Calculated properties

We ran r2SCAN+rVV10 on orthorhombic thorium scandium arsenide (ThSc3As4) (space group Cmmm) and found that its density is 6.23 g/cm3, its energy relative to competing phases is 27 meV atom⁻¹, its E_coh is 5.49 eV atom⁻¹ and its total density of states (TDOS) at E_F is 0.24 per eV per atom.